Simulation summary

At the r2SCAN+rVV10 level, a neutral Te vacancy in stannite Cu2HgSiTe4 (I-42m) (Te-rich) (remark: ends as Hg on Te's site beside a vacancy of Hg) shows a unrelaxed formation energy of 3.27 eV and a change of net moment of 0.0 μB.
At the r²SCAN level, the SrGe₂O₅ (100) surface (C2/c) (top layer O, then O and SrGe₂O) shows a filled surface states above valence top of 0.24 eV and a tensile surface stress averaged over directions of 1.6 N/m.